{"formula": "Cu2ZnGeTe4", "sg": "I-4", "xc": "PBEsol", "mean atomic volume [Å3/atom]": 26.6}